Computed values

Calculations on LiHg2TlSe2S2 (#5) with MS2 (remark: doubtful: it includes the strain energy of another functional's geometry) yield a ΔEf of -0.4 eV/atom.